DFT results

Task: estimate the r2SCAN+rVV10 result for Cs6HI3Cl2 [C2/m].
Answer: mean electron effective mass 0.69 m_e